Calculated properties

r²SCAN run on Ni2ZnO4 (001) (space group I41/a, no. 88) finished: surface energy per unit area = 1.3 J/m2
r2SCAN+rVV10 run on CaAs3 (010) (space group P-1, no. 2) finished: surface energy per unit area = 0.5 J/m2
r2SCAN+rVV10 run on SnPb4Te5 (10-17) (space group R-3m, no. 166) finished: surface energy per unit area = 0.4 J/m2
r²SCAN run on NiTi2 (102) (space group I4/mmm, no. 139), without spin polarization finished: surface energy per unit area = 2.2 J/m2
r²SCAN run on antiperovskite Y3TlC (space group Pm-3m), (210) surface finished: surface energy per unit area = 1.5 J/m2
r²SCAN run on β-CdP2 (112) (space group P43212, no. 96) finished: surface energy per unit area = 0.7 J/m2
r²SCAN run on GaNi3Sc3 (130) (space group Cmcm, no. 63), without spin polarization finished: surface energy per unit area = 1.5 J/m2
r²SCAN run on Sr2AuIn5 (space group Cmcm), (111) surface finished: surface energy per unit area = 0.6 J/m2